| Compound | Space group | Theory | Result | lab value |
|---|---|---|---|---|
| Mo₄Ir₅Ge | No. 11 | r2SCAN | density 15.95 g/cm³; energy above competing phases 79 meV/atom; cohesive energy 6.47 eV/atom; states at Fermi level 0.64 per eV per atom | - |
| LiSrCuSnSe₄ | No. 82 | r2SCAN+rVV10 | volume 24.9 Å³ per atom | - |
| GeN | No. 36 | r2SCAN | volume 14.8 Å³ per atom | - |
| LaGa₃O₆ | No. 61 | r2SCAN | volume 12.2 Å³ per atom | - |
| PbMgCd4O2(OH)6F4 | Pm | r2SCAN+rVV10 | bulk modulus 95 GPa | - |
| HgGe₂Bi₂ | No. 164 | r2SCAN+rVV10 | net magnetic moment 0.00 μB per atom | - |
| LaYMgO4 | P-3m1 | r2SCAN | formation energy -3.44 eV per atom | - |
| V₂O₃ | No. 73 | r2SCAN+U | density 4.78 g/cm³; energy above competing phases -46 meV/atom | V2O3 (R-3c): density 4.87 g/cm³ (293 K) |
| Sc₂WMn₆ | No. 141 | PBEsol | formation energy -0.07 eV per atom | - |
| Mn₂Zn₃Sb₄ | No. 64 | r2SCAN+rVV10 | largest atomic moment 3.59 μB; magnetisation 0.00 T; size of the spin polarisation at Fermi level 0.00 %; lead of parallel spins over the best other order -4 meV per magnetic atom | - |
| LaTa₂NbN₆ | No. 19 | r2SCAN | net magnetic moment 0.00 μB per atom | - |
| ZnInPTe | No. 31 | r2SCAN+rVV10 | volume 26.7 Å³ per atom | - |
| Al3O4 | P-3m1 | r2SCAN | net magnetic moment 0.00 μB per atom | - |
| ordered Ta₀.₅Nb₀.₅Os₄ | No. 5 | a learned potential, at 300 K with vibrations, on a structure that the potential relaxed and DFT didn't | volume at 300 K with vibrations by a learned potential 14.72 Å³ per atom | - |
| Pr₅As₂O₁₀Cl | No. 12 | r2SCAN+rVV10 | bulk modulus 100 GPa | - |
| NiTeO₄ (0 1 0) surface | No. 14 | r2SCAN+U | surface energy 1.16 J/m² | - |